Computed values

Ra2SrPtO6 (radium strontium platinum oxide) (Fm-3m, No. 225), (110) surface, 12.1 Å slab; DFT (PBEsol); average DOS within approximately ±0.2 eV of the Fermi level 0.995 states/eV per atom
intermetallic Pd4Ag3, (101) surface slab, ~8 Å slab cut parallel to the {771} planes of the cubic parent structure; optPBE-vdW; average DOS within approximately ±0.2 eV of the Fermi level 0.905 states/eV per atom
intermetallic EuIn4, (110) surface slab, roughly 9 Å in thickness, outermost In sites occupied by Sn; hybrid DFT (HSE06) (remark: doubtful); average DOS within approximately ±0.2 eV of the Fermi level 0.307 states/eV per atom
tetragonal MoB(100) surface, 6.2 Å slab; DFT (r2SCAN); average DOS within approximately ±0.2 eV of the Fermi level 0.611 states/eV per atom
HfN (hafnium nitride) (P6_3/mmc, No. 194), (10-10) surface, 5.4 Å slab; r²SCAN+D3(BJ) (remark: doubtful: the average over energy may be far from the value at the Fermi level itself, and can even change the other way); average DOS within approximately ±0.2 eV of the Fermi level 0.405 states/eV per atom
In2AlSb3 (Pmmn), (100) surface, 10.0 Å film; WC; average DOS within approximately ±0.2 eV of the Fermi level 0.354 states/eV per atom
intermetallic ZrPd2In, (110) surface slab, roughly 7 Å in thickness, outermost In sites occupied by Al; DFT-LDA (remark: doubtful); average DOS within approximately ±0.2 eV of the Fermi level 0.680 states/eV per atom
Hf2RuAu6 (C2/m), (001) surface, 12.4 Å film; optB88-vdW; average DOS within approximately ±0.2 eV of the Fermi level 0.379 states/eV per atom
intermetallic Ir2Pd3(10-11) surface (R-3m, No. 166), 4.7 Å slab; hybrid DFT (HSE06); average DOS within approximately ±0.2 eV of the Fermi level 0.802 states/eV per atom
intermetallic Ag7Cu2(100) surface (C2/m, No. 12), 17.3 Å slab; HSE12s; average DOS within approximately ±0.2 eV of the Fermi level 0.234 states/eV per atom
RhNiAl2 (Fm-3m), (110) surface, 12.4 Å film; HSE03+SOC; average DOS within approximately ±0.2 eV of the Fermi level 0.400 states/eV per atom
Sr3Al2SnGe (strontium aluminum tin germanide) (Imm2, No. 44); r²SCAN+D3(BJ)-ATM; average DOS within approximately ±0.2 eV of the Fermi level 0.261 states/eV per atom
intermetallic Mg2Rh2Al(100) surface (P4/mbm, No. 127), 6.3 Å slab; hybrid DFT (HSE06); average DOS within approximately ±0.2 eV of the Fermi level 0.314 states/eV per atom
intermetallic CoPdSn2(10-10) surface (P-3m1, No. 164), 13.6 Å slab; DFT (r2SCAN); average DOS within approximately ±0.2 eV of the Fermi level 0.515 states/eV per atom
HfNb2Mo (P4/mmm), (110) surface, 9.1 Å film; hybrid DFT (HSE06); average DOS within approximately ±0.2 eV of the Fermi level 0.679 states/eV per atom
intermetallic MoRu3Ni2 (Amm2, No. 38); DFT (r2SCAN); average DOS within approximately ±0.2 eV of the Fermi level 0.982 states/eV per atom
intermetallic Ni4Cu(110) surface (I4/m, No. 87), 3.9 Å slab; hybrid DFT (HSE06) (remark: doubtful: the cells may be in different spin or electronic states, so their differences needn't come from the stated change); average DOS within approximately ±0.2 eV of the Fermi level 0.237 states/eV per atom; spin polarization near the Fermi level -12.93 %; maximum local spin moment 1.025 Bohr magnetons
intermetallic V2In(100) surface (I4/mmm, No. 139), 4.7 Å slab; HSE12s; average DOS within approximately ±0.2 eV of the Fermi level 0.661 states/eV per atom
Zr4SiC2P (P-6m2, No. 187); DFT (PBEsol); average DOS within approximately ±0.2 eV of the Fermi level 0.355 states/eV per atom; Voigt–Reuss–Hill shear modulus 110.4 GPa; E_Hill 272.6 GPa; C11 288.2 GPa; C12 92.20 GPa; C13 118.3 GPa
intermetallic MgHfZn2(110) surface (Fm-3m, No. 225), 4.6 Å slab; SOGGA; average DOS within approximately ±0.2 eV of the Fermi level 0.945 states/eV per atom
W3B2 (P4/mbm), (101) surface, 8.4 Å film; DFT (PBEsol); average DOS within approximately ±0.2 eV of the Fermi level 0.576 states/eV per atom
ZrPt7Si2 (zirconium platinum silicide) (I4/mmm, No. 139), (100) surface, 4.0 Å slab; DFT (r2SCAN); average DOS within approximately ±0.2 eV of the Fermi level 0.612 states/eV per atom
Pd8Te (palladium telluride) (I4/mmm, No. 139), (110) surface, 11.7 Å slab; r²SCAN+SOC; average DOS within approximately ±0.2 eV of the Fermi level 1.056 states/eV per atom
La4SnSe3 (lanthanum tin selenide) (I4/mmm, No. 139), (100) surface, 6.1 Å slab; hybrid DFT (HSE06); average DOS within approximately ±0.2 eV of the Fermi level 0.433 states/eV per atom
intermetallic WCo8(001) surface (I4/mmm, No. 139), 5.2 Å slab; hybrid DFT (HSE06); average DOS within approximately ±0.2 eV of the Fermi level 0.317 states/eV per atom; spin polarization near the Fermi level 30.42 %; maximum local spin moment 1.995 Bohr magnetons
Ta2NbO6 (tantalum niobium oxide) (P4_2/mnm, No. 136), (001) surface, 13.0 Å slab; DFT (r2SCAN); average DOS within approximately ±0.2 eV of the Fermi level 0.490 states/eV per atom
ScZrGe (scandium zirconium germanide) (P4/nmm, No. 129), (001) surface, 15.0 Å slab; r²SCAN+rVV10; average DOS within approximately ±0.2 eV of the Fermi level 0.590 states/eV per atom
Ti3MoNi2 (P4/mmm); hybrid DFT (HSE06); average DOS within approximately ±0.2 eV of the Fermi level 0.735 states/eV per atom
intermetallic WIr(110) surface (P4/mmm, No. 123), 5.8 Å slab; DFT (r2SCAN); average DOS within approximately ±0.2 eV of the Fermi level 0.907 states/eV per atom
WSb2S (C2/m, No. 12); hybrid DFT (HSE06); average DOS within approximately ±0.2 eV of the Fermi level 0.138 states/eV per atom
L12 ScRh3; HISS; average DOS within approximately ±0.2 eV of the Fermi level 0.584 states/eV per atom; average Fermi velocity 5.752 10⁵ m/s
L12 ZrAl3 (Pm-3m), (111) surface, 11.8 Å film; DFT (r2SCAN); average DOS within approximately ±0.2 eV of the Fermi level 0.279 states/eV per atom